formula & space group & case & theory & remark & result \\
\hline
indium zinc oxide (amorphous, 1 In per 1 Zn) & - & O atom (bonded to 4 In at 2.09 to 2.33 Å), defect-free, melt-quenched sample 5 & HSE06 on r2SCAN geometries & such values missed their lab check; a learned potential made the glass & quadrupole coupling C_Q of ¹⁷O -3.54 MHz \\
hydroxylated α-cristobalite SiO$_2$(101) (single silanols, 4.9 OH/nm²) & - & reaction Y-O-H* + ZrCl4 → Y-O-ZrCl3* + HCl (next cycle's ligand exchange; following O-H* + YCp3 → O-Y(C5H5)2* + CpH and then O-Y(C5H5)2* + H2O → O-Y(C5H5)(OH)* + CpH and then O-Y(C5H5)(OH)* + H2O → O-Y(OH)2* + CpH; the grafted Y is bonded to three O and one OH of the surface), computational cell spanning 1.63 nm^2 & HSE06-D3(BJ)//r2SCAN+rVV10 with a ωB97M-V cluster correction & r2SCAN+rVV10 missed its lab check on barriers; a surface group had already gained or lost an atom, unlike in the equation; the starting fragment isn't quite the equation's & activation barrier (from the adsorbed state) 1.40 eV; transition-state energy (relative to the separated reactants) -1.35 eV; reverse barrier (from the adsorbed products) 0.08 eV; overall barrier (largest rise from any state to a later one, desorption included) 1.84 eV \\
wurtzite aluminium nitride & - & complex formed by substitutional hafnium on the aluminum site and substitutional titanium on the aluminum site, charge +1, spin 1/2, about Cs symmetry, nucleus: Al with 4 N at 1.86 to 1.89 Å, 3.24 Å from the atom with the most spin, mean of 2 alike & PBEsol on HSE06 geometries & the isotropic part lacks core polarization & isotropic ²⁷Al hyperfine coupling a 7.12 MHz; axial ²⁷Al hyperfine coupling b (A∥ = a + 2b) 0.95 MHz \\
Co(acac)3 adsorbed on Co/Si-terminated CoSi(100) precovered with 1.3 acac per nm² & - & 1.56 nm² cell, acac: acetylacetonate & r2SCAN+rVV10//rev-vdW-DF2 & the same calculation in rev-vdW-DF2 missed its lab check on clean surfaces; the slab's lower magnetic state isn't used & adsorption energy (negative if bound) -1.05 eV \\
silicon-doped c-SrTiO$_3$ (Pm-3m) (Si on 6.25% of Ti sites, 1.0×10²¹ Si atoms per cm³) & - & without spin-orbit coupling, periodic arrangement of neutral dopant atoms, undoped bulk r2SCAN cell dimensions & DFT-r2SCAN & not checked against measurements & shift on doping of the lowest level into which the valence band edge splits -0.044 eV; spectral weight of the lowest level into which the valence band edge splits 13 %; shift on doping of the second-lowest level into which the valence band edge splits 0.074 eV; spectral weight of the second-lowest level into which the valence band edge splits 85 % \\
the gas-phase reaction SnPhCl3 → SnCl3 + Ph & - & - & a collision-limit estimate on ωB97M(2)//PBE0-D3(BJ) & not checked against measurements & log10 of an upper bound on the high-pressure rate constant in s⁻¹ (400 °C) -6.1 \\
amorphous phase of InGaZnO$_4$ (270 K/ps quench) & - & O atom (neighbours Ga at 1.89 Å (which has 4 O), Ga at 1.97 Å (4 O), In at 2.16 Å (4 O); 2.27 Å from the defect) at an O vacancy (charge +2; the missing O was bonded to 2 In and 1 Ga; nearest metals Ga at 2.1 Å, In at 2.4 Å, In at 2.8 Å, Ga at 3.5 Å and In at 3.8 Å), spectral broadening 1 eV, measured ZnO peak used as the energy calibration standard & r2SCAN with half a core hole & such values missed their lab check; a learned potential made the glass; includes a lasting rearrangement of the glass & onset of the O K-edge absorption (where the cross-section reaches 0.25 Mb) 531.72 eV; centroid of the O K-edge absorption (over 528 to 548 eV) 538.85 eV; peak energy of the O K-edge absorption (1st of 3 peaks) 534.6 eV; peak energy of the O K-edge absorption (2nd of 3 peaks) 540.3 eV; peak energy of the O K-edge absorption (3rd of 3 peaks) 543.7 eV \\
Al & Fm-3m & Cu on Al's site & DFT-r2SCAN & not checked against measurements & solution energy (against bulk Cu) -0.12 eV \\
clean MgO(100) surface & - & surface Mg atom (bonded to 5 O, and to N of the adsorbate; 0.1 Å above the adsorbate-free surface's top heavy atom; one of 2 alike) beside intact adsorbed SiH2(NHtBu)2, coverage 0.71 × 10¹⁴ cm⁻² & r2SCAN+rVV10 & - & shortest bond length Mg-O 2.02 Å; longest bond length Mg-O 2.23 Å; bond length Mg-N (to the adsorbate) 2.39 Å \\
aqueous cleavage of the Si-O bond of Si(OH)3-OCH3 (a cluster model of deposited SiO2) by water (helped by H3PO4) & - & 3 additional explicit water molecules, 1 M etchant, associative mechanism & ωB97M-V/C-PCM//B3LYP-D4 & this method missed its lab check; the change with temperature is unreliable & log10 of the Eyring rate per bond in s⁻¹ (80 °C, 1 mol/L of etchant) 0.1; log10 of the Eyring rate per bond in s⁻¹ (160 °C, 1 mol/L of etchant) 0.4 \\
BaTiO$_3$ in the perovskite structure with 1 Sr and 1 Hf substituting for Ba and Ti, respectively, per 8 f.u. & - & single SQS cell clamped at its stress-free shape and volume, R3m space group, pseudocubic setting with a ≤ b ≤ c, one domain, T = 0 K & DFT (LDA) & the same calculation in r2SCAN+rVV10 missed its lab check; the cell is polar, so this may be a frozen ferroelectric's response & lowest principal static permittivity 44.2; middle principal static permittivity 71.4; highest principal static permittivity 71.4 \\
TiN(111)/monoclinic HfO$_2$(001)/TiN(111) capacitor & - & Hf atom (bonded to 6 O at 2.05 to 2.23 Å and 1 N at 2.17 Å; bonded to the added N; 2.7 Å into the monoclinic HfO2(001) from the electrode's outer plane) at interstitial N (1.4 Å outside the electrode's outer plane) in a stack & r2SCAN ΔSCF & atoms' shifts narrowly missed their lab check; one small model of the interface; a final state screened by an electron from the metal, up to 1 eV under the poorly screened one; the oxide's binding energies are probably too high & difference of the Hf 4f binding energy from that of gaseous HfF4 (the solid's counted from the Fermi level, and the gas's from the vacuum level) -8.72 eV \\
H$_2$O on Mo(321) in the presence of preadsorbed acac (1.8 ligands/nm²) & - & 1.67 nm² cell, acac: acetylacetonate & r2SCAN+rVV10//rev-vdW-DF2 & the same calculation in rev-vdW-DF2 missed its lab check on clean surfaces; the layer has a lower arrangement that the search missed; the clean surface's cell may differ in width & change in adsorption energy from the clean surface (positive if weaker) 0.02 eV \\
clean GaAs(110) surface & - & O atom (bonded to Ga and As of the surface; accepting an H bond from O) of reacted H2O2 (split into H2O (on Ga) and O (on As and Ga)), coverage 0.74 × 10¹⁴ cm⁻² & r2SCAN+rVV10 & other products may be lower & bond length O-Ga (to the surface) 1.82 Å; bond length O-As (to the surface) 1.87 Å; hydrogen-bond length from H to its acceptor (accepted from O) 1.66 Å; height above the adsorbate-free surface's top heavy atom 0.5 Å \\
tetragonal (P42/nmc) phase of Hf$_{0.25}$Zr$_{0.75}$O$_2$ doped with Y on 6.25% of cation sites, with 1.56% of the O sites vacant for charge compensation & - & zero stress, one Zr$_{23}$Hf$_7$Y$_2$O$_{63}$ special quasirandom structure (SQS) & HSE06 on r2SCAN+rVV10 geometries & the same calculation in r2SCAN+rVV10 missed its lab check & energy relative to the polar Pca21 phase 13.7 meV per formula unit \\
clean TiN(100) surface & - & Cl atom (bonded to Hf, and to Ti of the surface; one of 2 alike) of intact adsorbed HfCp2Cl2, coverage 0.86 × 10¹⁴ cm⁻² & RPBE ΔSCF on r2SCAN+rVV10 geometries & not checked against measurements & core-level Cl 2p3/2 binding-energy shift (relative to Cl bonded to Hf in gaseous HfCp2Cl2, after adding the adsorbate-free surface's work function) -2.05 eV \\